| Compound | Case | Method | Average Ge-surface bond length for an adsorbed Ge atom [Å] | Mean bond length ⟨d(Ge–host)⟩ for Ge in the first surface layer [Å] |
|---|---|---|---|---|
| clean silicon (001) surface with a 2×1 reconstruction | reaction Ge (adatom) + Si (top layer) → Ge (top layer) + Si (adatom) (incorporation of an adatom), 2.36 nm² cell | r2SCAN+rVV10 | 2.48 | 2.46 |